When K2CeU2S6 in C2/m is calculated with r2SCAN+rVV10, the V/N is 29.4 A^3/atom.
When La2Rh3AuSn4 in P-4m2 is calculated with r2SCAN meta-GGA, the imaginary part of the interband dielectric function at 0.5 eV is 79, the imaginary part of the interband dielectric function at 0.75 eV is 42, the imaginary part of the interband dielectric function at 1 eV is 25, the imaginary part of the interband dielectric function at 1.25 eV is 16, the imaginary part of the interband dielectric function at 1.5 eV is 13 and the imaginary part of the interband dielectric function at 2 eV is 12.
We ran r2SCAN+U+rVV10 on Rb2LiMnBr6 in P-3m1 and found that its saturation magnetization is 0.16 T and its spin polarization at EF is 100 %.
When NbNi8 in I4/mmm is calculated with r2SCAN meta-GGA, the μ_Nb is -0.12 μB.
When LaO2 in P-1 is calculated with r2SCAN meta-GGA, the effective hole mass 21° away from the [1−10] direction is 1.9 m_0, the mh* (11° from c) is 3.3 m_0 and the effective hole mass 23° away from the [110] direction is 6.6 m_0.
We ran r2SCAN meta-GGA on CaAgSn2 in I4/mmm and found that its first-neighbor distance r(Ag–Sn) is 2.95 Å, its first-neighbor distance r(Ca–Ag) is 3.14 Å and its first-neighbor distance r(Ca–Sn) is 3.24 Å.
When CsCeS2F in P2_1/m is calculated with r2SCAN+rVV10, the conduction-band effective mass along b is 43 m_0.
When NbPd5As in P4/mmm is calculated with r2SCAN meta-GGA, the Re(ε) at 633 nm is -2.0 and the imaginary part of the relative permittivity at 633 nm is 32.
When CuAu3ZnGa in P2_1/m is calculated with r2SCAN meta-GGA, the optical reflectivity R at 450 nm is 66 %, the optical reflectivity R at 550 nm is 72 %, the optical reflectivity R at 633 nm is 74 % and the optical reflectivity R at 650 nm is 75 %.
When Na4B2O5 in C2/c is calculated with r2SCAN meta-GGA, the E(VB) − E(VB−1) is 0.00 eV.
We ran r2SCAN+rVV10 on BaRh2Bi2 in Fddd and found that its imaginary part of the interband dielectric function at 3 eV is 8.7 and its imaginary part of the interband dielectric function at 5 eV is 8.3.
We ran r2SCAN+rVV10 on PbAt2 in P6_3mc and found that its electron effective mass m* is 0.24 m_0.
We ran r2SCAN meta-GGA on SrCuSn3 in I4mm and found that its per-atom electron population of the occupied Cu(3d) states is 9.7, its EF-referenced center of mass of the occupied Cu 3d partial DOS is -3.67 eV, its per-atom electron population of the occupied Sn(5s) states is 1.6, its EF-referenced center of mass of the occupied Sn 5s partial DOS is -7.38 eV, its per-atom electron population of the occupied Sn(5p) states is 2.9 and its EF-referenced center of mass of the occupied Sn 5p partial DOS is -3.16 eV.
When Y3Rh2Cu in P4/mmm is calculated with r2SCAN meta-GGA, the first-neighbor distance r(Y–Rh) is 2.95 Å and the first-neighbor distance r(Y–Cu) is 3.00 Å.
We ran r2SCAN+rVV10 on Rb4H3Cl in Cmmm and found that its E(VB) − E(VB−1) is 0.37 eV.
When Na3AgS2 in Ibam is calculated with r2SCAN meta-GGA, the avg. Bader vol. (Na) is 9.9 Å^3, the avg. Bader vol. (Ag) is 29.6 Å^3 and the avg. Bader vol. (S) is 39.5 Å^3.